Calculated properties

Q: What does r²SCAN ΔSCF give for an O atom (neighbours Ga at 1.86 Å (which has 4 O), Ga at 1.90 Å (5 O), Ga at 1.90 Å (5 O)) in non-crystalline In-Ga oxide of metal composition In:Ga = 1:5 (melt-quench model no. 6, without defects) (remark: not checked against measurements; a learned potential made the glass)?
A: The XPS chemical shift ΔE_b of the O 1s level relative to its mean in the defect-free film is 0.05 eV.

Q: What does r²SCAN ΔSCF give for Nb on Hf's site next to interstitial O in monoclinic HfO2 (P21/c) (charge -1, atom: O with 1 Nb at 2.00 Å, 2 Hf at 2.17 to 2.23 Å and 5 O at 2.28 to 2.57 Å, part of the defect) (remark: such values missed their lab check)?
A: The O 1s core-level shift with respect to the site-averaged pristine bulk value is -0.96 eV, the initial-state term of ΔE_B(O 1s) (reference: mean over O sites in the perfect lattice) is -0.55 eV and the screening contribution to the O 1s binding-energy shift vs. the oxygen site average in the pristine crystal is -0.41 eV.

Q: What does r²SCAN ΔSCF on r²SCAN+rVV10 geometries give for an O atom (bonded to C, and to Zr of the surface; O-C 1.29 Å, O-surface Zr 2.16 Å) of intact adsorbed CoCp(CO)2 on clean monoclinic ZrO2(-111) slab (coverage = 0.75/nm2) (remark: not checked against measurements; less sure, as electrons probably drifted into a level that the hole pulls down)?
A: The core-level O 1s binding-energy shift (relative to O bonded to C in gaseous CoCp(CO)2) is -3.01 eV and the final-state (screening) part of the O 1s shift (relative to O bonded to C in gaseous CoCp(CO)2) is -1.50 eV.

Task: estimate the r²SCAN ΔSCF result for a vacancy of O next to a vacancy of Y in cubic Y2O3 (Ia-3) (charge -3, on the Y site with 6 O at 2.28 Å, atom: O with 3 Y at 2.13 to 2.24 Å, 2.6 Å from the defect) (remark: such values missed their lab check).
Answer: O 1s core-level shift relative to the perfect crystal -1.53 eV, initial-state contribution to the O 1s core-level shift relative to the perfect crystal -1.48 eV and screening contribution to the O 1s binding-energy shift with respect to the pristine crystal -0.05 eV